orthorhombic ordered Mg0.5Zn0.5Sn2O5 (Amm2), In at the Sn position (site 1 of 2), 1 in every 12 substituted | PBE (remark: doubtful) | net spin moment of the cell 1 μB